Relaxed structures from a DFT study of interstitial O near the interface of amorphous Al2O3 on amorphous SiO2

They can include metastable forms and reference structures, such as a clean host or a free molecule. Learned potentials proposed many of the starting structures, and made any amorphous part.

A periodic cell (Al52O149Si35, charge -1, net moment 1 μB), relaxed in r2SCAN:
236
Lattice="11 0 0 0 11 0 0 0 24.3453" pbc="T T T"
Al 2.367 8.525 0.007
Al 5.369 1.013 0.146
Al 2.543 2.881 0.052
O 2.811 6.342 0.086
Si 7.209 7.491 0.206
O 1.046 1.969 0.305
O 4.185 8.723 0.297
Si 8.945 5.22 0.413
O 4.096 2.168 0.525
Al 6.008 4.851 0.538
O 2.411 10.348 0.588
Al 0.885 0.244 0.757
Al 10.537 2.864 0.805
O 7.673 4.415 1.093
O 6.141 6.591 1.089
O 9.47 1.59 1.178
O 8.168 8.371 1.227
Al 9.921 7.796 1.259
O 2.593 3.741 1.609
O 1.852 8.054 1.649
Al 3.873 9.998 1.62
O 5.196 0.144 1.708
O 9.591 6.076 1.673
Al 2.375 6.366 1.798
O 5.444 4.143 2.016
Al 4.116 3.071 2.244
O 10.934 3.638 2.352
O 0.667 10.924 2.515
Al 8.507 1.372 2.569
O 10.556 8.579 2.635
Al 5.502 6.847 2.789
Al 7.473 9.167 2.825
O 7.544 10.908 2.791
O 3.779 6.482 2.894
O 5.862 8.527 2.86
Al 1.289 9.217 2.93
Al 7.118 4.167 2.991
O 1.326 5.569 2.992
O 7.062 2.33 3.075
Al 1.559 3.729 3.077
Al 10.293 5.171 3.063
O 3.096 9.841 3.188
Al 5.928 0.864 3.252
O 4.417 1.912 3.542
O 8.737 4.444 3.698
Al 0.283 0.957 3.896
O 6.307 5.665 3.854
O 9.61 1.551 3.95
O 1.568 2.152 3.969
O 3.122 3.993 4.036
O 8.421 8.497 4.116
Al 3.111 5.719 4.381
O 10.215 6.333 4.357
Al 10.215 8.075 4.39
O 0.972 8.653 4.596
Al 3.854 10.258 4.732
O 5.546 10.8 4.671
Al 3.214 2.353 4.912
O 0.198 0.024 5.41
Al 9.379 2.551 5.418
Al 9.158 5.285 5.44
O 3.004 0.618 5.515
O 10.724 3.691 5.48
O 2.035 6.562 5.478
O 4.289 5.814 5.67
Al 6.182 6.033 5.697
O 3.543 8.808 5.7
O 7.92 6.457 5.819
Al 7.889 8.255 5.838
O 8.292 3.754 6.102
Al 1.84 8.306 6.106
O 9.86 8.49 6.222
O 7.933 10.087 6.169
Al 6.446 0.06 6.253
O 6.072 7.788 6.256
Al 9.668 10.516 6.428
Al 1.575 0.336 6.505
O 6.463 1.735 6.476
O 3.422 3.101 6.593
O 9.464 1.347 6.69
O 5.963 4.647 6.869
O 10.199 5.766 6.878
Al 4.681 8.561 7.004
Al 6.977 3.229 7.121
Al 10.904 4.208 7.154
Al 4.221 4.697 7.157
O 1.752 9.821 7.257
O 5.513 10.08 7.337
O 1.19 1.646 7.607
O 1.53 4.417 7.724
O 1.277 7.605 7.705
Al 10.34 7.247 7.798
Al 2.441 2.926 8.168
O 3.587 6.052 8.226
O 10.073 10.599 8.174
Al 10.438 1.453 8.271
O 10.044 3.243 8.404
Al 1.744 6.009 8.476
O 3.924 8.803 8.636
O 8.973 8.128 8.656
O 8.174 5.545 8.752
O 7.183 3.145 8.928
Al 2.183 9.172 8.878
O 4.243 3.762 8.953
Al 5.674 9.653 9.084
O 0.031 6.298 9.229
Al 8.916 9.793 9.238
O 7.293 10.463 9.281
Al 8.767 4.063 9.367
Al 7.795 7.041 9.409
O 6.253 7.969 9.638
O 5.027 0.135 9.918
O 1.991 2.701 9.883
Al 5.778 3.597 9.919
Al 3.954 5.487 9.947
O 2.165 10.734 9.87
O 10.765 1.182 10.117
O 2.13 5.394 10.152
O 1.855 8.03 10.42
O 5.701 5.272 10.475
Al 6.701 0.654 10.585
Al 1.45 1.258 10.724
O 8.281 1.433 10.814
Al 0.612 6.635 10.84
O 9.476 10.031 10.846
Al 3.644 10.753 10.87
O 9.45 4.236 10.964
O 4.123 6.907 11.102
Si 9.588 0.585 11.158
Al 1.742 3.944 11.216
O 7.866 6.946 11.187
O 5.859 2.408 11.282
Al 5.963 7.012 11.285
Si 3.014 7.966 11.625
O 10.43 7.563 11.661
O 3.73 9.348 11.828
O 3.37 3.97 11.87
O 2.837 0.889 11.964
O 6.447 10.662 11.99
O 0.909 2.552 12.13
O 0.925 5.335 12.233
Si 9.035 7.244 12.327
Si 8.998 4.386 12.495
O 7.442 4.008 12.604
O 10.144 0.816 12.661
Si 6.33 2.905 12.821
O 6 7.677 12.924
O 2.279 7.396 12.953
O 9.136 5.848 13.146
Si 10.789 2.168 13.276
O 8.507 8.382 13.334
Si 6.167 0.108 13.481
O 9.803 3.396 13.479
Si 3.605 3.823 13.451
Si 3.137 0.91 13.588
Si 1.64 6.025 13.553
O 6.805 1.611 13.675
O 5.196 3.717 13.656
O 4.592 0.322 13.819
Si 7.005 8.384 13.963
O 3.003 2.444 14.076
O 2.8 5.053 14.162
O 2.065 0.011 14.398
O 6.683 9.924 14.436
O 0.569 6.376 14.689
O 0.241 1.793 14.778
O 7.071 7.598 15.381
Si 1.038 0.6 15.51
O 0.082 10.456 16.105
Si 10.959 6.493 16.172
O 9.733 5.468 16.445
O 10.416 7.992 16.451
O 1.884 1.216 16.73
Si 6.837 7.76 16.953
O 1.128 6.146 17.223
Si 10.667 9.378 17.235
O 5.369 7.147 17.252
O 7.011 9.341 17.423
O 8.152 1.123 17.627
O 1.57 3.609 17.702
O 7.777 6.696 17.733
Si 8.844 5.495 17.806
O 3.091 8.083 17.815
O 8.234 3.971 17.964
Si 1.829 2.071 18.077
O 9.394 9.889 18.07
Si 7.924 10.53 18.121
Si 1.82 5.112 18.235
O 3.399 5.502 18.248
Si 4.16 6.945 18.26
O 0.766 9.156 18.388
Si 8.037 2.477 18.59
O 3.244 1.958 18.865
Si 2.265 8.957 18.879
O 9.787 5.997 19.034
O 2.974 10.385 19.003
O 0.717 1.411 19.09
O 6.543 2.288 19.222
O 7.274 10.762 19.604
O 1.138 5.189 19.712
O 4.653 7.205 19.795
Si 3.37 0.68 19.857
O 9.082 2.379 19.854
Si 6.37 0.988 20.195
O 4.858 0.501 20.348
Si 10.705 5.665 20.327
O 2.332 8.182 20.303
Si 0.76 1.21 20.718
Si 3.643 7.544 21.026
O 2.313 0.878 21.09
O 9.765 4.618 21.127
Si 9.698 3.033 21.218
O 10.765 0.098 21.312
O 0.251 2.582 21.39
O 0.041 6.76 21.438
O 6.752 1.439 21.664
O 3.328 6.211 21.859
O 4.358 8.63 21.99
O 9.908 8.883 22.179
O 8.858 2.591 22.522
Si 0.067 7.837 22.631
Si 10.028 10.426 22.606
O 8.547 0.015 22.867
Si 7.782 1.435 22.891
O 1.556 8.43 22.852
O 2.559 4.02 23.132
Si 3.423 5.367 23.232
Si 5.074 9.183 23.306
O 5.141 10.76 23.328
O 4.972 4.978 23.548
O 6.509 8.436 23.485
O 8.125 6.331 23.848
O 10.837 10.49 23.988
O 10.643 7.361 24.118
O 6.907 1.748 24.204
O 10.042 4.243 24.191

A periodic cell (Al52O149Si35, net moment 2 μB), relaxed in r2SCAN:
236
Lattice="11 0 0 0 11 0 0 0 24.3453" pbc="T T T"
Al 2.523 2.846 0.028
Al 5.372 0.987 0.12
O 2.802 6.33 0.057
Si 7.216 7.464 0.187
O 1.027 1.94 0.309
O 4.182 8.713 0.291
Si 8.955 5.202 0.425
O 4.08 2.126 0.493
Al 6.011 4.814 0.515
O 2.398 10.338 0.592
Al 0.865 0.22 0.769
Al 10.53 2.838 0.826
O 7.677 4.395 1.1
O 6.145 6.561 1.067
O 9.469 1.561 1.204
Al 9.927 7.776 1.236
O 8.17 8.349 1.214
O 2.588 3.681 1.606
O 1.855 8.042 1.636
Al 3.861 9.989 1.606
O 5.193 0.129 1.697
O 9.587 6.065 1.693
Al 2.359 6.35 1.76
O 5.444 4.09 1.99
Al 4.123 3.001 2.187
O 10.915 3.597 2.389
O 0.658 10.897 2.535
Al 8.505 1.341 2.589
O 10.561 8.521 2.637
Al 5.502 6.821 2.75
O 3.782 6.441 2.839
Al 7.479 9.136 2.806
O 7.54 10.88 2.8
O 1.294 5.546 2.936
O 5.871 8.495 2.869
Al 1.286 9.191 2.919
Al 7.111 4.14 2.968
O 7.062 2.303 3.097
Al 1.556 3.699 3.065
Al 10.313 5.166 3.072
Al 5.922 0.838 3.24
O 3.097 9.819 3.187
O 4.394 1.883 3.535
O 8.727 4.446 3.698
O 6.284 5.633 3.831
Al 0.279 0.919 3.922
O 9.602 1.513 3.987
O 1.536 2.139 4.013
O 3.092 3.969 4.047
O 8.429 8.465 4.104
Al 3.158 5.685 4.329
O 10.243 6.279 4.449
Al 10.211 8.034 4.385
O 0.953 8.655 4.597
Al 3.852 10.248 4.725
O 5.541 10.791 4.673
Al 3.191 2.336 4.912
O 2.051 6.56 5.345
Al 9.354 2.509 5.445
Al 9.086 5.215 5.412
O 0.2 10.988 5.449
O 3 0.594 5.538
O 10.645 3.718 5.547
O 4.291 5.801 5.646
Al 6.151 6.023 5.665
O 3.539 8.809 5.721
O 7.886 6.429 5.785
Al 7.868 8.233 5.812
O 8.226 3.697 6.088
Al 1.849 8.257 6.066
Al 6.442 0.047 6.245
O 9.828 8.446 6.231
O 7.929 10.072 6.152
O 6.065 7.774 6.264
Al 9.66 10.488 6.432
Al 1.585 0.279 6.538
O 6.411 1.709 6.542
O 3.396 3.111 6.607
O 9.461 1.316 6.722
O 5.95 4.668 6.897
Al 4.686 8.559 7.016
Al 6.916 3.221 7.123
Al 4.2 4.711 7.135
O 9.939 5.691 7.052
Al 10.828 4.172 7.224
O 1.753 9.759 7.329
O 5.524 10.072 7.34
O 1.168 7.456 7.507
O 1.195 1.613 7.623
O 1.462 4.42 7.734
Al 10.351 7.294 7.759
Al 2.404 2.935 8.16
O 3.554 6.089 8.178
O 10.088 10.548 8.182
Al 10.46 1.386 8.287
O 10.025 3.167 8.457
Al 1.711 6.023 8.455
O 8.236 5.466 8.718
O 8.966 8.103 8.662
O 3.972 8.825 8.673
O 7.137 3.196 8.946
O 4.224 3.818 8.966
Al 2.29 9.314 8.963
Al 5.695 9.681 9.084
O 0.026 6.36 9.237
Al 8.92 9.776 9.255
O 7.314 10.474 9.274
Al 7.805 7.039 9.419
Al 8.762 3.881 9.462
O 6.288 7.979 9.632
O 5.076 0.189 9.921
O 1.982 2.758 9.887
Al 5.725 3.625 9.949
Al 3.956 5.555 9.896
O 2.264 10.844 9.898
O 10.825 1.147 10.125
O 2.138 5.454 10.143
O 5.74 5.336 10.409
O 1.883 8.109 10.382
Al 6.749 0.699 10.558
O 8.343 1.513 10.678
Al 1.49 1.321 10.764
Al 0.636 6.692 10.835
O 9.443 10.066 10.867
Al 3.725 10.849 10.935
O 9.444 4.269 10.999
Si 9.605 0.621 11.141
O 4.139 6.944 11.08
Al 1.757 4 11.223
O 7.895 6.92 11.176
O 5.892 2.461 11.309
Al 5.976 7.05 11.283
O 10.445 7.618 11.646
Si 3.039 8.017 11.604
O 3.774 9.389 11.809
O 3.387 4.002 11.876
O 2.868 0.959 12.005
O 6.523 10.75 11.992
O 0.912 2.588 12.136
O 0.932 5.378 12.223
Si 9.06 7.284 12.324
Si 9.019 4.435 12.543
O 7.46 4.07 12.638
O 10.088 0.889 12.655
Si 6.352 2.962 12.856
O 2.268 7.445 12.906
O 6.015 7.73 12.901
O 9.174 5.904 13.163
Si 10.793 2.202 13.293
O 8.508 8.43 13.301
Si 6.217 0.171 13.49
O 9.836 3.451 13.516
Si 3.617 3.877 13.463
Si 1.643 6.078 13.545
Si 3.168 0.973 13.633
O 6.851 1.673 13.699
O 5.208 3.774 13.668
O 4.636 0.393 13.798
Si 7.018 8.425 13.958
O 3.019 2.507 14.111
O 2.817 5.122 14.147
O 2.115 0.046 14.426
O 6.704 9.966 14.428
O 0.574 6.427 14.675
O 0.255 1.784 14.773
O 7.079 7.625 15.359
Si 1.052 0.603 15.53
O 0.101 10.442 16.09
Si 10.958 6.504 16.166
O 9.74 5.466 16.419
O 10.4 7.995 16.449
O 1.874 1.224 16.755
Si 6.846 7.768 16.94
O 1.136 6.147 17.2
O 5.376 7.157 17.228
Si 10.671 9.378 17.234
O 7.026 9.346 17.41
O 8.154 1.128 17.619
O 1.566 3.612 17.709
O 7.785 6.692 17.701
Si 8.848 5.489 17.783
O 3.105 8.099 17.807
O 8.236 3.967 17.944
Si 1.823 2.08 18.105
O 9.405 9.905 18.065
Si 7.931 10.537 18.117
Si 1.827 5.12 18.224
O 3.405 5.51 18.221
Si 4.169 6.952 18.241
O 0.768 9.14 18.382
Si 8.036 2.48 18.586
O 3.241 1.965 18.884
Si 2.268 8.955 18.878
O 9.792 5.988 19.01
O 2.952 10.392 19.02
O 0.715 1.414 19.119
O 6.543 2.288 19.217
O 7.279 10.764 19.599
O 1.148 5.207 19.701
O 4.666 7.195 19.778
Si 3.367 0.682 19.872
O 9.079 2.386 19.852
Si 6.368 0.986 20.187
O 4.86 0.49 20.34
Si 10.708 5.671 20.307
O 2.338 8.162 20.293
Si 0.762 1.204 20.748
Si 3.649 7.518 21.007
O 2.321 0.89 21.114
O 9.779 4.625 21.118
Si 9.692 3.042 21.218
O 10.793 0.074 21.353
O 0.233 2.569 21.419
O 0.031 6.78 21.408
O 6.742 1.437 21.66
O 3.33 6.182 21.834
O 4.35 8.598 21.99
O 9.873 8.87 22.209
O 8.83 2.625 22.518
Si 0.053 7.828 22.622
Si 10.018 10.413 22.63
O 1.535 8.438 22.843
O 8.552 0.039 22.873
Si 7.774 1.451 22.882
O 2.544 4 23.126
Si 3.416 5.344 23.209
Si 5.076 9.156 23.294
O 5.153 10.732 23.313
O 4.962 4.949 23.539
O 6.51 8.407 23.472
O 8.137 6.301 23.847
O 10.802 10.442 24.033
O 10.651 7.313 24.107
O 6.897 1.755 24.201
O 10.057 4.223 24.219
Al 2.364 8.515 24.332

A periodic cell (Al52O149Si35, charge +1, net moment 1 μB), relaxed in r2SCAN:
236
Lattice="11 0 0 0 11 0 0 0 24.3453" pbc="T T T"
Al 2.388 8.412 0.025
Al 5.31 1.037 0.133
Al 2.498 2.976 0.121
O 2.887 6.37 0.178
Si 7.087 7.441 0.183
O 4.198 8.707 0.334
O 1.066 1.997 0.379
Si 8.912 5.212 0.378
O 4.05 2.215 0.525
Al 6.026 4.841 0.543
O 2.402 10.298 0.597
Al 0.92 0.244 0.75
Al 10.527 2.876 0.77
O 9.377 1.643 0.962
O 7.68 4.385 1.141
O 6.058 6.568 1.148
Al 9.817 7.81 1.124
O 8.055 8.354 1.166
Al 3.865 9.996 1.61
O 5.104 0.244 1.748
O 2.654 3.855 1.731
O 9.489 6.1 1.657
O 1.856 8.002 1.679
Al 2.39 6.32 1.913
O 5.454 4.158 2.052
Al 4.16 3.028 2.17
Al 8.453 1.286 2.333
O 10.912 3.638 2.335
O 10.474 8.621 2.469
O 0.65 10.914 2.501
Al 7.344 9.147 2.717
O 7.457 10.883 2.692
Al 1.283 9.242 2.829
Al 5.422 6.804 2.88
O 5.738 8.513 2.87
Al 7.116 4.15 2.953
Al 10.333 5.234 2.972
O 1.156 5.62 2.974
O 7.112 2.316 3.081
Al 1.516 3.757 3.142
O 3.689 6.443 3.177
O 3.071 9.876 3.166
Al 5.901 0.919 3.26
O 9.679 1.504 3.595
O 4.44 2.1 3.639
O 1.707 2.065 3.763
O 8.803 4.286 3.752
Al 0.343 0.995 3.88
O 6.414 5.658 3.908
O 8.277 8.474 4.031
Al 10.119 8.111 4.134
O 10.032 6.372 4.296
O 2.689 4.127 4.448
O 0.898 8.629 4.443
Al 3.783 10.291 4.707
O 5.488 10.901 4.69
Al 9.169 2.722 4.839
Al 3.004 5.807 4.786
Al 3.129 2.394 4.959
O 10.805 3.116 5.375
Al 9.071 5.339 5.411
O 0.118 0.148 5.485
O 2.897 0.586 5.546
O 8.556 1.178 5.561
O 3.35 8.836 5.641
Al 7.669 8.263 5.72
O 4.387 5.644 5.809
Al 6.16 5.955 5.759
O 9.775 8.762 5.865
O 5.928 7.757 6.04
Al 1.569 8.324 6.036
O 8.338 3.772 6.06
O 7.946 6.52 6.054
O 1.981 6.583 6.132
Al 9.442 10.724 6.19
Al 6.413 0.07 6.255
O 7.791 9.947 6.275
Al 1.535 0.19 6.585
O 3.519 2.961 6.675
O 10.293 5.401 6.726
O 10.755 8.063 6.678
O 6.558 1.675 6.834
Al 10.931 3.796 6.948
Al 4.567 8.542 6.854
O 6.109 4.638 7.055
Al 7.151 3.237 7.204
O 5.411 10.04 7.229
Al 4.353 4.506 7.276
O 1.656 9.624 7.436
O 1.474 4.145 7.7
O 1.305 1.46 7.765
Al 1.86 5.851 7.799
Al 9.953 6.777 7.804
O 9.81 10.973 7.942
Al 2.564 2.798 8.303
O 10.03 2.966 8.296
O 3.529 5.766 8.36
O 8.854 8.133 8.448
O 3.962 8.661 8.541
Al 10.732 1.369 8.622
O 0.56 6.78 8.594
O 8.8 5.693 8.814
O 7.384 3.336 8.996
O 4.276 3.511 8.972
Al 5.651 9.561 8.962
Al 8.887 9.812 9.013
Al 2.43 9.372 9.061
O 7.26 10.376 9.233
Al 9.008 4.014 9.375
Al 7.827 7.06 9.417
O 6.259 7.89 9.598
O 5.026 0.021 9.775
Al 5.832 3.599 9.867
O 1.925 2.655 9.996
O 2.457 10.796 10.082
Al 3.72 5.301 10.199
O 10.933 0.934 10.303
O 1.834 5.359 10.315
O 5.599 5.233 10.425
Al 0.783 6.787 10.364
O 1.931 8.178 10.357
Al 6.659 0.573 10.515
O 9.578 9.802 10.605
O 8.322 1.103 10.904
O 9.884 4.051 10.88
Al 1.693 1.174 10.955
O 5.936 2.327 11.108
O 7.814 6.702 11.13
O 4.045 6.855 11.147
Si 9.666 0.278 11.213
Al 5.9 6.926 11.221
O 10.357 7.166 11.202
Al 4.07 10.74 11.218
Al 1.563 3.869 11.373
Si 2.955 7.937 11.68
O 3.373 4.051 11.752
O 3.679 9.273 12.034
O 5.854 10.847 11.978
O 7.643 3.897 12.128
O 3.173 0.946 12.157
Si 9.09 6.988 12.159
O 0.981 2.247 12.287
Si 9.224 4.185 12.369
Si 6.486 2.907 12.591
O 10.18 0.464 12.733
O 0.919 4.818 12.715
O 1.974 7.251 12.744
O 6.077 7.738 12.779
O 9.277 5.645 13.037
O 8.648 8.177 13.152
Si 10.773 1.865 13.345
O 5.394 3.834 13.346
Si 3.78 3.979 13.344
O 9.71 3.052 13.377
Si 6.168 0.196 13.533
O 6.926 1.645 13.502
Si 1.663 5.894 13.625
Si 3.323 1.067 13.801
Si 7.147 8.366 13.804
O 3.21 2.652 14.101
O 3.125 5.271 14.081
O 7.001 9.976 14.126
O 4.742 0.446 14.25
O 2.198 0.187 14.533
O 0.704 6.375 14.808
O 0.13 1.631 14.885
O 7.081 7.683 15.265
Si 1.085 0.582 15.649
Si 10.974 6.494 16.229
O 0.285 10.304 16.166
O 9.79 5.403 16.441
O 10.315 7.959 16.452
O 1.807 1.3 16.872
Si 6.871 7.817 16.857
O 5.385 7.284 17.215
O 1.124 6.276 17.33
Si 10.674 9.302 17.275
O 7.085 9.393 17.315
O 8.144 1.167 17.633
O 7.784 6.696 17.586
O 1.73 3.743 17.694
Si 8.828 5.483 17.756
O 3.196 8.342 17.911
O 8.175 3.984 17.959
O 9.436 9.964 18.051
Si 7.95 10.566 18.095
Si 1.865 2.221 18.174
Si 1.871 5.235 18.288
O 3.422 5.706 18.301
Si 4.215 7.131 18.283
O 0.691 8.956 18.464
Si 7.996 2.501 18.616
O 3.294 1.994 18.904
O 9.75 6.007 18.987
Si 2.189 8.988 18.992
O 0.736 1.738 19.259
O 6.512 2.264 19.262
O 2.6 10.503 19.286
O 7.272 10.741 19.573
O 1.128 5.206 19.74
O 4.738 7.313 19.829
O 9.041 2.433 19.886
Si 3.319 0.766 19.963
Si 6.328 0.927 20.182
O 4.822 0.381 20.274
Si 10.677 5.717 20.278
O 2.321 8.088 20.333
Si 0.786 1.382 20.856
Si 3.673 7.546 21.033
O 9.755 4.699 21.121
O 2.373 1.204 21.236
O 10.966 0.076 21.324
Si 9.569 3.132 21.263
O 10.971 6.88 21.325
O 6.634 1.32 21.694
O 0.045 2.571 21.659
O 3.408 6.225 21.906
O 4.25 8.691 22.021
O 9.867 8.973 22.199
O 8.534 2.867 22.479
Si 10.989 7.86 22.584
Si 10.096 10.514 22.585
O 8.674 0.244 22.785
Si 7.71 1.529 22.864
O 1.482 8.37 22.928
O 2.479 4.11 23.213
Si 3.437 5.392 23.279
Si 5.025 9.184 23.312
O 6.434 8.38 23.434
O 5.095 10.753 23.38
O 4.959 4.91 23.587
O 7.959 6.237 23.843
O 10.466 7.258 24.003
O 10.834 10.515 24.013
O 6.851 1.754 24.224
O 10.043 4.27 24.178

A periodic cell (Al52O149Si35), relaxed in r2SCAN:
236
Lattice="11 0 0 0 11 0 0 0 24.3453" pbc="T T T"
Al 2.371 8.404 0.027
Al 5.3 1.04 0.132
Al 2.465 2.97 0.151
O 2.862 6.356 0.19
Si 7.077 7.422 0.181
O 4.178 8.702 0.309
O 1.031 1.987 0.378
Si 8.882 5.177 0.4
O 4.03 2.211 0.531
Al 5.989 4.82 0.571
O 2.383 10.286 0.604
Al 0.898 0.239 0.743
Al 10.493 2.839 0.844
O 9.388 1.587 1.146
O 7.641 4.372 1.145
O 6.04 6.558 1.141
Al 9.8 7.791 1.124
O 8.04 8.348 1.156
O 9.506 6.084 1.636
Al 3.862 9.976 1.613
O 5.102 0.225 1.729
O 1.84 7.992 1.673
O 2.603 3.809 1.766
Al 2.356 6.307 1.931
O 5.42 4.151 2.079
Al 4.127 3.022 2.193
O 10.886 3.593 2.391
O 10.463 8.626 2.45
Al 8.473 1.305 2.543
O 0.615 10.911 2.488
Al 7.327 9.152 2.712
O 7.446 10.886 2.743
O 5.707 8.528 2.821
Al 1.263 9.231 2.818
Al 5.396 6.812 2.876
Al 7.114 4.151 3.002
Al 10.287 5.203 3
O 1.137 5.589 2.981
O 7.067 2.313 3.119
Al 1.473 3.738 3.222
O 3.663 6.456 3.178
O 3.039 9.883 3.158
Al 5.874 0.91 3.255
O 4.402 2.058 3.63
O 8.753 4.408 3.711
Al 0.33 0.922 3.904
O 9.593 1.393 3.928
O 1.663 2.041 3.853
O 6.361 5.679 3.908
O 8.275 8.435 3.986
Al 10.118 8.095 4.117
O 10.078 6.378 4.307
O 2.738 4.118 4.443
O 0.902 8.577 4.415
Al 3.771 10.285 4.692
O 5.465 10.855 4.655
Al 3.007 5.809 4.799
Al 3.145 2.384 4.99
Al 9.382 2.532 5.282
O 10.898 3.397 5.341
Al 9.081 5.314 5.37
O 0.253 10.994 5.454
O 2.97 0.59 5.59
O 3.368 8.834 5.632
Al 6.182 5.993 5.748
Al 7.715 8.318 5.692
O 4.393 5.703 5.826
O 9.76 8.752 5.862
O 8.338 3.747 6.034
O 7.958 6.536 6.008
O 5.971 7.805 6.033
Al 1.562 8.335 6.021
O 7.872 10.139 6.038
O 1.984 6.602 6.144
Al 6.382 0.1 6.213
Al 9.593 10.668 6.32
Al 1.596 0.188 6.607
O 6.484 1.736 6.607
O 9.449 1.413 6.651
O 3.536 2.986 6.693
O 10.251 5.459 6.744
O 10.741 8.067 6.683
Al 4.592 8.558 6.849
Al 10.998 3.928 6.995
O 6.126 4.664 7.043
Al 7.119 3.211 7.152
O 5.507 10.018 7.233
Al 4.367 4.552 7.283
O 1.7 9.604 7.424
O 1.256 1.507 7.699
O 1.553 4.236 7.696
Al 1.904 5.935 7.836
Al 9.919 6.794 7.817
O 10.017 10.588 8.067
Al 10.498 1.363 8.308
Al 2.533 2.819 8.265
O 10.145 3.139 8.372
O 3.582 5.861 8.364
O 8.786 8.103 8.456
O 3.986 8.714 8.54
O 0.54 6.809 8.607
O 8.753 5.692 8.822
O 7.382 3.301 8.957
O 4.288 3.604 8.989
Al 2.431 9.379 9.047
Al 5.674 9.58 8.971
Al 8.92 9.723 9.126
O 7.296 10.368 9.259
Al 9.002 4.028 9.376
Al 7.762 7.021 9.41
O 6.233 7.906 9.621
O 5.043 0.076 9.738
Al 5.859 3.629 9.855
O 1.977 2.7 9.965
O 2.439 10.828 10.032
O 10.851 1.023 10.138
Al 3.762 5.314 10.168
O 1.863 5.394 10.286
O 5.657 5.269 10.426
Al 0.784 6.802 10.367
O 1.944 8.187 10.351
Al 6.669 0.605 10.497
O 9.541 9.84 10.732
Al 1.594 1.212 10.821
O 8.304 1.19 10.861
O 9.816 4.126 10.911
Si 9.665 0.38 11.142
O 5.934 2.377 11.119
O 7.823 6.762 11.143
O 4.058 6.857 11.157
Al 5.903 6.956 11.241
O 10.379 7.215 11.229
Al 4.043 10.8 11.158
Al 1.599 3.9 11.338
O 3.396 4.087 11.749
Si 2.979 7.96 11.662
O 3.71 9.307 11.96
O 5.851 10.88 11.951
O 3.13 0.974 12.108
O 0.96 2.309 12.204
O 7.612 3.96 12.218
Si 9.097 7.05 12.167
Si 9.195 4.256 12.4
Si 6.47 2.93 12.611
O 10.182 0.569 12.665
O 0.945 4.875 12.669
O 2.02 7.307 12.771
O 6.066 7.754 12.803
O 9.274 5.717 13.065
O 8.64 8.231 13.167
Si 10.78 1.945 13.297
Si 3.76 3.988 13.345
O 9.732 3.14 13.406
O 5.366 3.817 13.399
Si 6.147 0.219 13.508
O 6.925 1.656 13.502
Si 1.681 5.931 13.607
Si 3.287 1.08 13.741
Si 7.139 8.396 13.811
O 3.147 2.66 14.072
O 3.121 5.282 14.094
O 6.955 9.999 14.137
O 4.714 0.484 14.207
O 2.186 0.174 14.487
O 0.155 1.67 14.832
O 0.71 6.392 14.792
O 7.081 7.702 15.27
Si 1.08 0.598 15.594
O 0.258 10.339 16.132
Si 10.977 6.509 16.207
O 9.79 5.422 16.426
O 10.322 7.976 16.428
O 1.813 1.304 16.823
Si 6.869 7.826 16.858
O 5.393 7.271 17.225
Si 10.673 9.325 17.243
O 1.119 6.285 17.319
O 7.073 9.404 17.313
O 8.149 1.179 17.608
O 7.794 6.716 17.587
O 1.701 3.743 17.666
Si 8.835 5.499 17.744
O 8.177 4 17.935
O 3.193 8.315 17.892
O 9.433 9.97 18.029
Si 1.853 2.218 18.129
Si 7.951 10.579 18.075
Si 1.858 5.231 18.269
O 3.415 5.683 18.279
Si 4.21 7.108 18.279
O 0.697 8.977 18.427
Si 7.999 2.515 18.589
O 3.28 2.001 18.866
O 9.756 6.014 18.978
Si 2.193 8.984 18.964
O 0.724 1.717 19.206
O 6.51 2.279 19.223
O 2.623 10.497 19.229
O 7.275 10.76 19.552
O 1.124 5.203 19.725
O 4.715 7.282 19.828
Si 3.313 0.768 19.919
O 9.04 2.45 19.857
Si 6.324 0.945 20.149
O 4.819 0.399 20.233
Si 10.677 5.722 20.275
O 2.315 8.097 20.315
Si 0.772 1.383 20.809
Si 3.656 7.543 21.036
O 9.74 4.71 21.111
O 2.355 1.182 21.187
Si 9.573 3.138 21.241
O 10.913 0.106 21.275
O 10.981 6.878 21.322
O 0.066 2.6 21.598
O 6.629 1.34 21.654
O 3.384 6.229 21.921
O 4.258 8.698 21.994
O 9.878 8.982 22.155
O 8.554 2.841 22.456
Si 10.996 7.877 22.574
Si 10.076 10.525 22.554
O 8.643 0.231 22.78
Si 7.689 1.528 22.84
O 1.497 8.377 22.904
O 2.465 4.097 23.229
Si 3.418 5.384 23.294
Si 5.021 9.179 23.301
O 6.42 8.356 23.425
O 5.109 10.749 23.369
O 4.943 4.906 23.593
O 7.97 6.23 23.847
O 10.476 7.301 23.994
O 10.84 10.543 23.96
O 6.824 1.782 24.181
O 9.999 4.207 24.212
